O₈Si₃Sn [C2/m, monoclinic], at 6 GPa / WC / mean electron mass 0.40 m_e
Au2O3 [Fdd2] / PBEsol / mean electron mass 0.92 m_e
AlGaO₆Sc₂ [R3, rhombohedral], +3.6% biaxial strain in the (0001) plane, other dimensions held / PBE / mean electron mass 0.53 m_e
BaO₆PbZr₂ [Pmm2, orthorhombic] / PBEsol / mean electron mass 0.67 m_e
Y2GeTiO6 [R32] / PBEsol (remark: doubtful) / mean electron mass 2.66 m_e
Ga₄N₆ScY [Cm, monoclinic] / LDA / mean electron mass 0.49 m_e
Mg₄N₈SiSnZr₂ [P1, triclinic] / PBE / mean electron mass 0.43 m_e
BaO₆SnSrTi [F4̄3m, cubic] / r2SCAN (remark: doubtful) / mean electron mass 3.21 m_e
Cd₂Mg₅O₇ [C2/m, monoclinic] / r2SCAN / mean electron mass 0.31 m_e
HfZr3O8 [C2/c] / PBE / mean electron mass 0.86 m_e
MgO₈Zn₇ [P3m1, trigonal] / PBEsol / mean electron mass 0.16 m_e
Na2Zn2O3 [P21/c], -2.4% biaxial strain in the (100) plane / mBJ / mean electron mass 0.43 m_e
ThTi2O6 [C2/c], +1% uniaxial strain along [010] / BLYP / mean electron mass 3.20 m_e
GeSi₇ [P4̄m2, tetragonal] / PBE (remark: doubtful) / mean electron mass 0.29 m_e
GeSi [Cm, monoclinic], +1.5% shear strain between [010] and [001] / optB88-vdW (remark: doubtful) / mean electron mass 0.28 m_e
Ba₃O₉Ti₂Zr [Pmm2, orthorhombic], +2% uniaxial strain along [001], other dimensions held / PBEsol / mean electron mass 0.72 m_e
Ba₂O₆SnZr [Fm3̄m, cubic] / r²SCAN+SOC / mean electron mass 0.46 m_e
O₃SrTi [Imma, orthorhombic], -2.4% biaxial strain in the (001) plane / LDA / mean electron mass 0.57 m_e; vs experiment: O3SrTi (phase not stated): electron mass = 5 m_e (1.4e+20 carriers per cm³, 0.3 to 4 K, density-of-states, all ellipsoids, n-type, electronic heat capacity)
BiLi₆Sb [R3̄m, rhombohedral], -0.5% biaxial strain in the (0001) plane / r2SCAN / mean electron mass 0.35 m_e
BaNaNbO₆Ti [F4̄3m, cubic] / r2SCAN / mean electron mass 0.52 m_e
Li₂O₃Te [C2/c, monoclinic], -3.6% biaxial strain in the (001) plane / LDA / mean electron mass 1.44 m_e
Li6SiMoO8 [Pm], +3% biaxial strain in the (001) plane, other dimensions held / PBE (remark: doubtful) / mean electron mass 6.22 m_e
AlGaIn₂O₆ [P6̄m2, hexagonal], -2% biaxial strain in the (11-20) plane / rSCAN / mean electron mass 0.26 m_e
B₄N₃P [Imm2, orthorhombic] / PBE+D3(BJ) / mean electron mass 0.63 m_e